Computed values

Hf1 Os4 Sc2 Ta1 (space group P4/mmm)
functional: phonons alone in r2SCAN, at 300 K
electron mean free path λ at 300 K (r2SCAN): 47.7 nm

half-Heusler TaFeSb (space group F-43m), temperature: 900, bands: hse06, carriers: holes, doping: 19
functional: phonons at Γ and the response to a field (r2SCAN)
static relative permittivity supplied to AMSET: 34.2
effective PO phonon energy ħω_PO: 43 meV

delafossite CuFeO2 (space group R-3m), temperature: 300
functional: DFT-HSE06
τ_4ph⁻¹/τ_tot⁻¹ for heat-carrying phonons at T = 300 K (HSE06, Boltzmann equation): 10.7 %
Λ_50 at 300 K (phonon BTE, HSE06): 119.4 nm

Cs1 O6 Sb1 Ti2 (space group P6_3)
functional: DFT-r2SCAN
calculated density: 4.12 g/cm^3
energy relative to competing phases: 20 meV/atom
cohesive energy (E_coh): 5.60 eV/atom

C1 Mo1 N1 Ta1 (space group Pmm2)
functional: DFT-r2SCAN
V/N: 10.6 Å^3/atom

Nb4CAs3 (space group P63/mmc), (20-21) surface
functional: DFT-r2SCAN
specific surface energy: 2.14 J/m2

Ga2 P4 Sn1 Zn1 (space group I-42m), temperature: 500
functional: Boltzmann equation in r2SCAN
Tr(κ_L)/3 at 500 K from DFT (r2SCAN) and the Boltzmann transport equation: 26.86 W/mK
lowest principal lattice thermal conductivity at 500 K from the phonon Boltzmann equation with r2SCAN force constants: 26.06 W/mK
r2SCAN Boltzmann-transport lattice thermal conductivity anisotropy (highest/lowest direction) at 500 K: 1.05
⟨Γ/ω⟩ (phonon BTE, r2SCAN, 500 K): 0.82 %
proportion of κ_L due to wave-like phonon tunnelling at 500 K (Boltzmann equation, r2SCAN): 0.42 %

B2 Co5 Hf2 Mn1 (space group P4/mbm)
functional: DFT-PBEsol
mean spin polarisation of the phonon-limited current: 51 %
highest spin polarisation of the phonon-limited conductivity along any direction: 82 %
magnitude of the mean spin polarization P of the phonon-limited conductivity: 51 %
e-ph-limited resistivity at 300 K, minimised over current direction: 8.78 μΩ-cm

Ca3 S5 Sc2 (space group R-3m)
functional: DFT-r2SCAN
net spin moment: 0.00 Bohr magnetons per atom

Al1 N3 Si1 Sr1 (space group Cc)
functional: r2SCAN+rVV10
G: 102 GPa
Young's modulus (Y): 255 GPa

F5 K2 Ni1 (space group P4/mmm)
functional: r2SCAN+U
calculated density: 3.00 g/cm^3
energy relative to competing phases: 1 meV/atom

Li1 Na2 Nb2 O6 Ta1 (space group P6_3/mmc)
functional: DFT-HSE06
calculated direct band gap: 2.26 eV